monoclinic Ag<sub>2</sub>Nb<sub>2</sub>N<sub>3</sub>F<sub>3</sub> in C2, Co substitutional on Ag (next to 3 F and 2 N), 25% Co doping
functional: PBE
calculated widest gap near the Fermi level: 0.418 eV
calculated gap between filled and empty levels: 0.418 eV

tetragonal CdZnTe<sub>2</sub> in P-4m2, Bi substitutional on Te, 12.5% Bi doping
functional: PW91
calculated widest gap near the Fermi level: 0.384 eV
calculated gap between filled and empty levels: 0.000 eV